Within GGA-PBEsol, monoclinic CaNi3Sb2 in C2/m, no. 12 is found to have a min. optical phonon freq. at Γ (imag. as negative) of 49.58 cm⁻¹. Within r²SCAN, monoclinic BaIrRh2In4 in C2/m, no. 12 is found to have a unit-cell parameter a of 7.816 Å, a cell length b of 4.510 Å, a c-axis length of 10.60 Å, a D_calc of 9.123 g/cm3, an average nearest-neighbor distance of 2.842 Å and a mean Ba–neighbor distance (6 nearest neighbors) of 3.519 Å. A neutral interstitial He atom in monoclinic Cd3AsI3 in Pm, no. 6 (28-atom supercell, referenced to the pure elements) was studied in r²SCAN, where its formation energy E_f equals 0.15 eV. Within PET-OMat-S (machine-learned potential), a neutral Tl-site vacancy in hexagonal Lu5Tl3 in P63/mcm, no. 193 (32-atom simulation cell, Tl-rich chemical potentials) is found to have a formation energy E_f of 1.84 eV. monoclinic Ca4Ag4Bi3Sb in Pm, no. 6 was studied in r²SCAN, where its mean Sb–neighbor distance (9 nearest neighbors) equals 3.096 Å and its mean Bi–neighbor distance (9 nearest neighbors) equals 3.144 Å. Within GGA-PBEsol, a Ta-on-Th substitution in rhombohedral ThNF in R-3m, no. 166 (1 out of 8) is found to have a net spin magnetic moment per cell of 1 Bohr magnetons and a maximum site-projected spin moment of 0.041 Bohr magnetons. Within v2-sregTM, a Cr-on-Ti substitution in monoclinic TiS3 in P21/m, no. 11 (1 out of 8) is found to have a net spin magnetic moment per cell of 2.006 Bohr magnetons and a maximum site-projected spin moment of 2.172 Bohr magnetons. trigonal NbW3Se7Te in P3m1, no. 156 was studied in TM, where its electronic density of states near the Fermi level (within about 0.4 eV) equals 0.273 states/eV per atom. An Au-on-Ru substitution in hexagonal YRuP in P-62m, no. 189 (1 out of 9) was studied in r2SCAN+rVV10, where its electronic density of states near the Fermi level (within about 0.4 eV) equals 0.355 states/eV per atom. Sr substituting for Ba (6-fold site) in Ba2Ca2PBiO in I4mm (1 in 10) was studied in HSE, where its calculated widest band gap in the vicinity of the Fermi level equals 0.962 eV and its calculated occupied-unoccupied gap equals 0.962 eV. tetragonal Nb2Si in I4/mcm, no. 140 was studied in r2SCAN+SOC, where its electronic density of states near the Fermi level (within about 0.2 eV) equals 0.628 states/eV per atom. Within r²SCAN, monoclinic CuP4 (010) in P21/c, no. 14 (t_film = 9.7 Å) (remark: doubtful) is found to have an electronic density of states near the Fermi level (within about 0.2 eV) of 0.331 states/eV per atom.